{"compound": "DyCu2In", "space_group": "Fm-3m, No. 225", "method": "r2SCAN", "density [g/cm³]": 9.47, "energy above competing phases [meV/atom]": 30, "states at Fermi level [per eV per atom]": 0.32}
{"compound": "Ni2GaAl2", "space_group": "P3m1, No. 156", "method": "r2SCAN", "density [g/cm³]": 5.94, "energy above competing phases [meV/atom]": -8, "cohesive energy [eV/atom]": 4.45, "states at Fermi level [per eV per atom]": 0.24}
{"compound": "K2BaSnSeS3", "space_group": "Cc, No. 9", "method": "r2SCAN", "density [g/cm³]": 3.56, "energy above competing phases [meV/atom]": 1, "cohesive energy [eV/atom]": 3.73}
{"compound": "AlSi4C4N", "space_group": "Pmn2_1, No. 31", "system": "no spin", "method": "r2SCAN+rVV10", "density [g/cm³]": 3.24, "cohesive energy [eV/atom]": 6.43}
{"compound": "MgPo", "space_group": "Fm-3m, No. 225", "method": "r2SCAN", "density [g/cm³]": 6.71, "energy above competing phases [meV/atom]": 72, "cohesive energy [eV/atom]": 2.64, "experiment": "MgPo (NiAs type, P63/mmc): density = 6.7 g/cm³ (calculated from lattice parameters)"}
{"compound": "PtGe4", "space_group": "Ccce", "method": "r2SCAN", "density [g/cm³]": 9.07, "energy above competing phases [meV/atom]": 161, "cohesive energy [eV/atom]": 4.27, "states at Fermi level [per eV per atom]": 0.16}
{"compound": "LiMnF3", "space_group": "Pc, No. 7", "method": "r2SCAN+U", "density [g/cm³]": 3.51, "energy above competing phases [meV/atom]": 34}
{"compound": "Pt2ThSe4", "space_group": "Cmmm, No. 65", "method": "r2SCAN+rVV10", "density [g/cm³]": 9.09, "energy above competing phases [meV/atom]": 243, "cohesive energy [eV/atom]": 5.05, "states at Fermi level [per eV per atom]": 0.23}